Simulation summary

| crystal | symmetry | method | remark | enthalpy of mixing ΔH_mix from the Pm end members MgGeTe₃ and ZnGeTe₃ [meV/atom] |
|---|---|---|---|---|
| MgZnGe₂Te₆ | Pm | DFT-PBE | doubtful: it includes the strain energy of another functional's geometry | 2.261 |